DFT results

intermetallic AgNi8In3 (No. 160), on the lattice of AgCu8In3 | DFT (PBEsol) | average DOS within approximately ±0.4 eV of the Fermi level: 1.212 states/eV per atom | electron spin polarization in an energy window around E_F: -11.95 % | maximum local spin moment: 0.168 μ_B
Ti3Nb4N7 (titanium niobium nitride) (No. 166), at 3 GPa | DFT (r2SCAN) | average DOS within approximately ±0.4 eV of the Fermi level: 0.437 states/eV per atom
KNaMnCl6 (P312) | r2SCAN+rVV10 | E_f: -1.66 eV/atom
intermetallic MoPt2 (No. 71), at 8 GPa | hybrid DFT (HSE06) | calculated band gap: 0.00 eV